Simulation summary

1. Si(OCH₃)(OSiH₃)₃ + HF reaction yielding SiF(OCH₃)(OSiH₃)₂ + SiH₃(OH) in water, undissociated solutes at 1 mol L⁻¹ in pure water, no explicit solvent molecules: ωB97M-V/C-PCM//B3LYP-D4 (remark: checked against only a few measurements) Gibbs free energy of reaction at 25 °C -25.3 kJ/mol
2. octahedral-to-trigonal-bipyramidal conversion of singlet [SnCl₂(OH)₃(H₂O)]⁻ into singlet [SnCl₂(OH)₃]⁻ in water, H₂O(l) used to balance the equation: PBE0-D3(BJ)/SMD//B3LYP-D4 with no outer waters (remark: not checked against measurements) standard free energy change ΔG° at 25 °C -6.0 kJ/mol
3. amorphous InGaZnO4 of low density (4.75 g/cm³), Ga atom (bonded to 4 O at 1.79 to 1.95 Å), defect-free, quenched sample 4: HSE06 on r2SCAN geometries (remark: such values missed their lab check; a learned potential made the glass) ⁷¹Ga NMR quadrupolar coupling parameter C_Q -21.6 MHz
4. amorphous In-Ga-Zn-O (In:Ga:Zn = 1:3:2), O atom (bonded to 3 Ga; to 1 In and 2 Ga without the defect; 3.36 Å from the defect) at an O vacancy (charge +2; the missing O was bonded to 1 In, 1 Ga and 1 Zn; nearest metals In at 2.4 Å, Zn at 2.4 Å, Ga at 3.2 Å, Ga at 3.3 Å and In at 3.4 Å): DFT (r2SCAN) (remark: not checked against measurements; a learned potential made the glass; includes a lasting rearrangement of the glass; without the cell's charged background, about 0.2 eV higher per unit of positive charge; with the core hole its sign may differ) O 1s binding energy shift in the initial-state approximation, relative to the O mean in the pristine film 0.21 eV, O 1s BE shift (initial state only, same atom, defective minus pristine) 0.82 eV
5. electron-induced heterolysis HfCl(OH) → HfCl⁺ + OH⁻ in the gas phase: ωB97M-V//ωB97X-D3(BJ) (remark: not checked against measurements; the spin-orbit correction may lower a closed shell slightly too much; spin-contaminated) thermodynamic threshold energy at 0 K 11.04 eV
6. rutile-phase TiO₂ containing 2 Al in place of Ti and 1 vacant O site per 8 formula units, lowest arrangement found, (101) film strained 50% of the way to the lattice of MoO2, space group P1: r2SCAN+rVV10 (remark: not checked against measurements) avg. bond distance for Al 1.889 Å, minimum Al bond distance d_min 1.780 Å, effective coordination number of Al 5.4, maximum aluminum offset with respect to its site in the ideal structure 0.28 Å, avg. bond distance for Ti 1.932 Å, minimum Ti bond distance d_min 1.747 Å
7. WCl₅/h-BN (freestanding monolayer), intact molecule, surface coverage 0.74 nm^-2: rev-vdW-DF2//r2SCAN+rVV10 (remark: not checked against measurements) adsorption energy E_ads (negative = exothermic) -0.42 eV
8. gaseous BCl3(NMe3), name: trichloro(trimethylamine)boron: PBE0-D3(BJ)//ωB97X-D3(BJ) (remark: not checked against measurements; the ion is at best metastable) vertical detachment energy of the anion (weakly bound fragments) 1.96 eV
9. a-HfO₂/a-InGa₃Zn₂O₈ interface with a nearby oxygen vacancy, interface 2, depth 2.6 Å into a-InGa₃Zn₂O₈, CN(Ga) = 1, CN(In) = 1, CN(Zn) = 1: HISS (remark: one site in one model; the glass itself may hold the carrier; not converged with the cell's size; a lower structure may be missing; the same calculation in HSE06 missed its lab check) trap energy E_T − E_V for the +2/0 transition, with respect to the a-InGa₃Zn₂O₈ valence band 3.70 eV
10. BCl3 adsorbed on bare α-MoO3(010), coverage 0.77 per nm², intact: ωB97M-V//r2SCAN+rVV10 (remark: not checked against measurements) adsorption energy E_ads (negative = exothermic) -0.32 eV
11. interstitial hydrogen in amorphous indium zinc oxide (In:Zn = 1:3), charge state -1, H–Zn bond lengths 1.62, 1.66 and 2.02 Å, nearest H–O distance 2.37 Å: DFT (r2SCAN) (remark: a learned potential made the glass; this method's wavenumbers just missed their lab check) wavenumber of the stiffest harmonic H mode 1735 cm⁻¹, Bader charge on H -0.44 e
12. gas-phase ion-pair formation e⁻ + MoOCl(NEt2) → MoO(NEt2)⁺ (rearranged) + Cl⁻ + e⁻: PBE0-D3(BJ)//ωB97X-D3(BJ) (remark: not checked against measurements; a ground state's spin is unsure) thermodynamic threshold energy at 0 K 7.60 eV
13. gas-phase ligand-exchange reaction AlCl₃ + AlH(CH₃)₂ → AlHCl₂ + Al(CH₃)₂Cl: ωB97M-V//ωB97X-D3(BJ) (remark: not checked against measurements) enthalpy of reaction at 298 K -28.1 kJ/mol, ΔG_r at 1 bar and 100 °C -30.9 kJ/mol, ΔG_r at 1 bar and 200 °C -31.7 kJ/mol, ΔG_r at 1 bar and 300 °C -32.4 kJ/mol, ΔG_r at 1 bar and 400 °C -33.2 kJ/mol
14. F on O's site in a stack of orthorhombic Hf0.5Zr0.5O2 between W(001) electrodes, 2.1 Å from the electrode's outer plane at interface 1, at a site bonded to 2 Hf + 1 W, 7.5×10¹³ per cm²: DFT (r2SCAN) (remark: one site in one model; not checked against measurements) defect formation energy for electrons exchanged with the electrode Fermi level, with respect to F₂ and O₂ molecules 0.53 eV
15. amorphous In-Ga-Zn-O (In:Ga:Zn = 1:2:1), Zn atom (bonded to 4 O at 1.90 to 2.01 Å), quenched sample no. 1, free of defects: DFT (r2SCAN) (remark: such values missed their lab check; a learned potential made the glass) ⁶⁷Zn NMR quadrupolar coupling parameter C_Q 17.0 MHz, quadrupolar asymmetry parameter η_Q 0.69
16. CH₃CHCHC* dissociation to CH₂CHCHC* + H* on the Al₃Sc(111) surface exposing both Al and Sc: harmonic transition-state theory on r2SCAN+rVV10//rev-vdW-DF2 (remark: the same calculation in rev-vdW-DF2 missed its lab check on barriers) decadic logarithm of the forward rate coefficient in s⁻¹ at 200 °C 5.0, decadic logarithm of the forward rate coefficient in s⁻¹ at 300 °C 6.2, decadic logarithm of the forward rate coefficient in s⁻¹ at 400 °C 7.2, log10 of the reverse rate coefficient in s⁻¹ per surface site at 300 °C, for unit coverages of the reacting species 4.4
17. amorphous In-Ga oxide (In:Ga = 1:2), O atom (neighbours Ga at 1.94 Å (which has 6 O), Ga at 1.98 Å (5 O), Ga at 2.12 Å (4 O), In at 2.20 Å (6 O); 3.1 Å from the defect) at an O vacancy (charge +1; the missing O was bonded to 2 In and 1 Ga; nearest metals Ga at 1.9 Å, In at 2.7 Å, Ga at 3.0 Å, Ga at 3.2 Å and In at 3.2 Å): HSE06 on r2SCAN geometries (remark: not checked against measurements; a learned potential made the glass; it may ionize in a larger cell; this form is never the stable one in HSE06) Fermi contact coupling A_iso of ¹⁷O -60.7 MHz, ¹⁷O hyperfine principal value (smallest in magnitude) -50.2 MHz, oxygen-17 principal hyperfine parameter A of intermediate magnitude -50.4 MHz, largest-magnitude principal value of the ¹⁷O hyperfine tensor -81.6 MHz
18. gas-phase reaction BH2(NH2) → BH(NH2) + H: CCSD(T)//PBE0-D3(BJ) (remark: not checked against measurements) bond dissociation enthalpy at 298 K 443.3 kJ/mol
19. AlHI(ads) → AlH(ads) + I(ads) on the Cu(111) surface: harmonic transition-state theory on optB88-vdW//rev-vdW-DF2 (remark: the same calculation in rev-vdW-DF2 missed its lab check on barriers; an adsorbate has partly split) decadic logarithm of the forward rate coefficient in s⁻¹ at 200 °C 12.0, decadic logarithm of the forward rate coefficient in s⁻¹ at 300 °C 12.1, decadic logarithm of the forward rate coefficient in s⁻¹ at 400 °C 12.1
20. Si₃N₄(0001) (β phase, NH₂: 6.0 nm⁻², NH: 6.0 nm⁻²), surface N atom (bonded to 2 Si, and to Hf of the adsorbate; 1.5 Å below the adsorbate-free surface's top heavy atom) beside the adsorbed product of the step Hf-N-H* + SiH2Cl2 → Hf-N-SiH2Cl* + HCl (earlier: HfCl4 binds at N-H and loses Cl as HCl, then NH3 replaces the grafted group's Cl with NH2, releasing HCl (three times)), adsorption density 0.67 nm⁻²: PBEsol ΔSCF on r2SCAN+rVV10 geometries (remark: its lab check passed, but had no case like this; the product may have lower forms) N 1s BE (vs. E_vac of the adsorbate-free surface, one-point calibration to experiment) 399.85 eV, N 1s binding energy shift relative to the substrate peak -0.71 eV
21. hexagonal close-packed zinc, single-crystalline, (101̄1) top surface, I ∥ [1̄21̄0], specularity parameter p = 0 at all surfaces: r2SCAN + a Boltzmann size-effect model (remark: not checked against measurements) resistivity of a 5 nm wide square wire at 295 K 20.3 micro-ohm cm, resistivity of a 10 nm wide square wire at 295 K 14.1 micro-ohm cm, resistivity of a 20 nm wide square wire at 295 K 10.6 micro-ohm cm
22. gas-phase reaction SiCl(CH₃)₃ + CH₃OH → SiCl(CH₃)₂(OCH₃) + CH₄: CCSD(T)//ωB97X-D3(BJ) (remark: the same calculation in ωB97M-V missed its lab check on activation energies) enthalpy of activation at 298 K (singlet pathway, from separated reactants) 160.9 kJ/mol
23. initially bare Al(110), after adsorbing 2.2 Cl per nm², reaction HCl(g) → Cl(surface) + 1/2 H2(g), 0.90 nm² cell: rev-vdW-DF2//r2SCAN+rVV10 (remark: r2SCAN+rVV10 missed its lab check) avg. reaction energy, zero to current coverage -1.49 eV
24. cerium-doped Pca2_1 HfO₂ (12.5% of cation sites) with the dopants filling neighbouring cation planes perpendicular to the polar c axis successively, Hf₂₈Ce₄O₆₄ cell at zero stress, coherent polarization reversal in which polar layers become spacers and vice versa: DFT (LDA) (remark: not checked against measurements; another path to the same state is lower) transition-state energy for polarization switching, relative to the initial polar state 115.1 meV per formula unit